compound; symmetry; case; method; remark; result
Zn7Al; P-6m2; In substituting for Zn (site 3 of 3), 1 in 21; DFT (r2SCAN); -; density of states within about 0.4 eV of the Fermi level 0.244 states/eV per atom
YHfCo₄; F-43m, cubic; substitutional Ca impurity at the Y site, 1 in every 4 substituted; DFT (PBEsol); -; "density of states within about 0.4 eV of the Fermi level 1.231 states/eV per atom; spin polarisation near the Fermi level -40.21 %; largest spin moment on one atom 0.904 μB"
VPt₃Se₈; P2/m, monoclinic; neutral Se-on-Pt antisite (site 2 of 3), calculated in a cell of 24 atoms; DFT (PBEsol); -; "density of states within about 0.4 eV of the Fermi level 0.401 states/eV per atom; spin polarisation near the Fermi level 36.16 %; net spin moment of the cell 2.89 μB; largest spin moment on one atom 1.912 μB"
Ti₂VMo₅N₄; Pmm2, orthorhombic; neutral Mo vacancy (site 1 of 5), calculated in a cell of 24 atoms; DFT (r2SCAN); -; density of states within about 0.4 eV of the Fermi level 0.558 states/eV per atom
Zr2TiNbN4; P4mm; C substituting for N (next to 4 Nb, 1 Ti and 1 Zr), 1 in 16; MS-PBEl; -; density of states within about 0.4 eV of the Fermi level 0.366 states/eV per atom
V7Rh; Im-3m; Fe substituting for Rh, 1 in 4; DFT (r2SCAN); -; density of states within about 0.4 eV of the Fermi level 1.195 states/eV per atom
La₂Pt₂SbP; P3m1, trigonal; -; HISS; -; density of states within about 0.4 eV of the Fermi level 0.292 states/eV per atom
Cu₃Sn; P6₃/mmc, hexagonal; -; r2SCAN+SOC; -; density of states within about 0.4 eV of the Fermi level 0.254 states/eV per atom
LaAg₂Al₃; P6/mmm, hexagonal; neutral Ag vacancy, calculated in a cell of 36 atoms; hybrid DFT (HSE06); -; density of states within about 0.4 eV of the Fermi level 0.267 states/eV per atom
NbW₄; I4/m, tetragonal; -; hybrid DFT (HSE06); -; density of states within about 0.4 eV of the Fermi level 0.318 states/eV per atom
Ba₂YPdO₆; Fm-3m, cubic; -; optB86b-vdW; -; density of states within about 0.4 eV of the Fermi level 0.779 states/eV per atom
Ag10FeCu5; Cm; close pair; DFT (r2SCAN); -; "density of states within about 0.4 eV of the Fermi level 0.339 states/eV per atom; spin polarisation near the Fermi level -19.67 %; net spin moment of the cell 6.092 μB; largest spin moment on one atom 3.075 μB"
ScHfPd6; P4/mmm; Cu substituting for Pd (next to 8 Pd and 4 Sc), 1 in 24; DFT (PBEsol); doubtful; density of states within about 0.4 eV of the Fermi level 0.224 states/eV per atom
Hf₆Zr₂C₃N₅; Cm, monoclinic; neutral Zr-on-Hf antisite (site 1 of 6), calculated in a cell of 48 atoms; SOGGA; -; density of states within about 0.4 eV of the Fermi level 0.250 states/eV per atom
La₅Zn₃; P4/mmm, tetragonal; neutral H interstitial defect, calculated in a cell of 32 atoms; r2SCAN+SOC; -; density of states within about 0.4 eV of the Fermi level 0.982 states/eV per atom
La₂Au₄Ga₃Si; P-4m2, tetragonal; -; DFT (r2SCAN); -; density of states within about 0.4 eV of the Fermi level 0.467 states/eV per atom
alpha-tin; Fd-3m, cubic; substitutional Lu, 12.5% Lu doping; DFT (r2SCAN); -; density of states within about 0.4 eV of the Fermi level 0.659 states/eV per atom
Nb5Te; C2/m; I substituting for Te, 1 in 4; optB88-vdW; -; density of states within about 0.4 eV of the Fermi level 0.832 states/eV per atom
SrSn₄; C2/c, monoclinic; -; mBEEF; -; density of states within about 0.4 eV of the Fermi level 0.465 states/eV per atom
ordered Sn₀.₅Ge₀.₂₅Si₀.₂₅; P-6m2, hexagonal; substitutional In impurity at the Si site, 1 in every 8 substituted; hybrid DFT (HSE06); -; density of states within about 0.4 eV of the Fermi level 0.095 states/eV per atom
Ti₇MoCN₃; Cm, monoclinic; -; hybrid DFT (HSE06); -; density of states within about 0.4 eV of the Fermi level 0.304 states/eV per atom
Ru₂CoCu₂Al₅; P4mm, tetragonal; -; DFT (LDA); -; "density of states within about 0.4 eV of the Fermi level 0.443 states/eV per atom; largest spin moment on one atom 0.003 μB"
Ca₂Ni₂GaC; Immm, orthorhombic; neutral Ca self-interstitial, calculated in a cell of 24 atoms; DFT (PBEsol); -; density of states within about 0.4 eV of the Fermi level 0.459 states/eV per atom
Ag3Au2In; P1; -; BLYP; -; density of states within about 0.4 eV of the Fermi level 0.292 states/eV per atom
SrCaPd₂Ag₂; Imm2, orthorhombic; -; DFT (r2SCAN); -; "density of states within about 0.4 eV of the Fermi level 0.326 states/eV per atom; shear modulus (Hill average) 28.86 GPa; Young's modulus (Hill average) 76.88 GPa; energy of mixing from CaPdAg and SrPdAg in the Imma structure 3.921 meV/atom; Poisson's ratio (Hill average) 0.332; longitudinal speed of sound in a polycrystal 3.950 km/s"
SrPtZn; P6₃/mmc, hexagonal; -; DFT (r2SCAN); doubtful; density of states within about 0.4 eV of the Fermi level 0.336 states/eV per atom
Ti3NbC2N2; R3m; S substituting for C (next to 6 Ti), 1 in 8; BEEF-vdW; -; density of states within about 0.4 eV of the Fermi level 0.381 states/eV per atom
VTaC₂; P3, trigonal; neutral vanadium vacancy (6-fold site), calculated in a cell of 36 atoms; hybrid DFT (HSE06); -; density of states within about 0.4 eV of the Fermi level 0.249 states/eV per atom
Ta₃Mo₅; I4mm, tetragonal; substitutional vanadium impurity at the Ta site (next to 8 Mo and 6 Ta), 1 in every 12 substituted; DFT (r2SCAN); -; density of states within about 0.4 eV of the Fermi level 0.516 states/eV per atom
A15 niobium-tin; Pm-3n, cubic; substitutional Au impurity at the Sn site, 1 in every 8 substituted; optB88-vdW; -; density of states within about 0.4 eV of the Fermi level 1.140 states/eV per atom
Ca2Ru2O7; I41/amd; Cl substituting for O (next to 4 Ca), 1 in 28; DFT (r2SCAN); -; density of states within about 0.4 eV of the Fermi level 0.531 states/eV per atom
iron tetraboride; Pnnm, orthorhombic; -; MS-B86bl; -; density of states within about 0.4 eV of the Fermi level 0.323 states/eV per atom